First-principles data

According to r2SCAN, Y₂RuIr₃Ga₄ intermetallic (P4̄m2, No. 115) has an interband ε2 (0.5 eV) of 55, an interband ε2 (0.75 eV) of 43, an interband ε2 (1 eV) of 34, an interband ε2 (1.25 eV) of 32, an interband ε2 (1.5 eV) of 31 and an interband ε2 (2 eV) of 22.
At the r2SCAN+rVV10 level, BiHfTe (bismuth hafnium telluride) (R3̄m, No. 166) shows an interband ε2 (0.5 eV) of 12, an interband ε2 (0.75 eV) of 18, an interband ε2 (1 eV) of 33, an interband ε2 (1.25 eV) of 21, an interband ε2 (1.5 eV) of 15 and an interband ε2 (2 eV) of 14.
According to r2SCAN, Ru2CrSn (Fm-3m) has an interband ε2 (3 eV) of 23 and an interband ε2 (5 eV) of 7.2.
According to r2SCAN, NiIr2Ga3 (P4/mmm) has an interband ε2 (3 eV) of 12 and an interband ε2 (5 eV) of 8.2.
According to r2SCAN, EuC2 (I4/mmm) has an interband ε2 (0.5 eV) of 24, an interband ε2 (0.75 eV) of 30, an interband ε2 (1 eV) of 14, an interband ε2 (1.25 eV) of 7.6, an interband ε2 (1.5 eV) of 4.9 and an interband ε2 (2 eV) of 2.5.
At the r2SCAN level, NbNi6Al (P-6m2) shows an interband ε2 (0.5 eV) of 55, an interband ε2 (0.75 eV) of 66, an interband ε2 (1 eV) of 57, an interband ε2 (1.25 eV) of 48, an interband ε2 (1.5 eV) of 37 and an interband ε2 (2 eV) of 37.
According to r2SCAN, Mg₁₄ZnSi (magnesium zinc silicide) (P6̄m2, No. 187) has an interband ε2 (3 eV) of 4.1 and an interband ε2 (5 eV) of 0.76.
At the r2SCAN level, PdPtAl intermetallic (Pnma, No. 62) shows an interband ε2 (0.5 eV) of 52, an interband ε2 (0.75 eV) of 40, an interband ε2 (1 eV) of 36, an interband ε2 (1.25 eV) of 31, an interband ε2 (1.5 eV) of 25 and an interband ε2 (2 eV) of 21.